DFT results

Task: estimate the DFT-r2SCAN result for Ca₃Pd₂P₄ (C2/m, No. 12).
Answer: color coordinate L* 66, a* (CIELAB colour) 1, CIELAB b* -5 and C* 5

Task: estimate the DFT-r2SCAN result for CaLa₃Zn₂ (Pmc2₁, No. 26).
Answer: color coordinate L* 84, a* (CIELAB colour) -1, CIELAB b* 3 and C* 3

Task: estimate the DFT-r2SCAN result for La₃Ni₂As₂N₃ (I4/mmm, No. 139).
Answer: color coordinate L* 63, a* (CIELAB colour) -1, CIELAB b* -2 and C* 2

Q: What does DFT-r2SCAN give for CrFe₄ (Fmmm, No. 69)?
A: The color coordinate L* is 80, the a* (CIELAB colour) is 0.00, the CIELAB b* is 2 and the C* is 2.

Q: What does DFT-r2SCAN give for SrCa₂Mg₂In₂ (R3̄m, No. 166)?
A: The color coordinate L* is 80, the a* (CIELAB colour) is -2, the CIELAB b* is 4 and the C* is 5.

Task: estimate the DFT-r2SCAN result for Ta₃AsTe₃ (P6₃/m, No. 176).
Answer: color coordinate L* 67, a* (CIELAB colour) 0.00, CIELAB b* 0.00 and C* 0.00

Q: What does DFT-r2SCAN give for YNbNi (Pmmn, No. 59)?
A: The color coordinate L* is 81, the a* (CIELAB colour) is -1, the CIELAB b* is 5 and the C* is 6.

Q: What does DFT-r2SCAN give for β′-AgZn (Pm3̄m, No. 221)?
A: The color coordinate L* is 83, the a* (CIELAB colour) is 19, the CIELAB b* is 5 and the C* is 20.